Task: estimate the PBE+D3 result for the (11-20) facet of barium fluorogermanate (BaGeF6) (space group R-3m) (7.5 Å thin film).
Answer: surface energy 0.3 J/m²

Q: What does DFT (r2SCAN) give for fluorite-type cobalt disilicide(111) surface (18.4 Å thin film) (remark: doubtful: it includes the strain energy of another functional's geometry)?
A: The surface energy is 1.7 J/m².

Task: estimate the DFT (PBEsol) result for the (110) surface of NbP (space group I41md) (8.2 Å film).
Answer: surface energy 2.5 J/m²

Task: estimate the DFT (PBEsol) result for the (110) surface of TaW (space group Cmme) (7.9 Å film).
Answer: surface energy 3.5 J/m²